trigonal MgZnO$_2$ (P3m1) by DFT-PBEsol → energy relative to the Pmc21 order 2.406 meV/atom
orthorhombic Hg$_2$SSe (Pmn2$_1$) by PBE+D3(BJ) (remark: doubtful: it includes the strain energy of another functional's geometry) → energy relative to the Pmc21 order 0.921 meV/atom
triclinic InGaAsP (P1) by DFT-PBE → energy relative to the Pmc21 order 15.60 meV/atom
monoclinic Cd$_2$SSe (Cc) by Stillinger-Weber (force field) → energy relative to the Pmc21 order 2.105 meV/atom
monoclinic PbSnS$_2$ (P2$_1$/m) by rev-vdW-DF2 → energy relative to the Pmc21 order 11.01 meV/atom